Computed values

According to DFT (r2SCAN), MnRu2As (space group Fm-3m) has an enthalpy of formation of -0.23 eV atom⁻¹.